{"formula": "one Pb atom on a free-standing trigonal-prismatic (1H) WS2 monolayer missing two adjacent S atoms from its upper face", "case": "at the top of the penetration barrier", "xc": "r²SCAN+rVV10", "structural deformation energy of the sheet [eV]": 7.91}